When the (0001) surface of Tl2SnB6O12 (space group R-3) is calculated with DD-RSH-CAM, as a correction to r2SCAN, the EA (DD-RSH-CAM) is 0.00 eV.
We ran DD-RSH-CAM, as a correction to r2SCAN+rVV10 on the (0001) facet of Mg₁₁Al₂O₂(NH)₂(CN₂)₉Cl₂ (space group P-3m1) (remark: the crystal distorts in a learned potential) and found that its EA (DD-RSH-CAM) is 0.09 eV and its IP (DD-RSH-CAM, most stable surface) is 2.39 eV.
We ran DD-RSH-CAM, as a correction to r2SCAN on the (11-20) facet of BaBON (space group R3c) (remark: a learned potential puts a cut that couldn't be used 0.09 J/m² lower) and found that its EA (DD-RSH-CAM) is -1.89 eV and its IP (DD-RSH-CAM, most stable surface) is 3.42 eV.
We ran DD-RSH-CAM, as a correction to r2SCAN on the (110) facet of K₁₂SiTe₃F₁₀ (space group Pmmm) (remark: the crystal distorts in a learned potential) and found that its EA (DD-RSH-CAM) is -0.85 eV and its IP (DD-RSH-CAM, most stable surface) is 3.93 eV.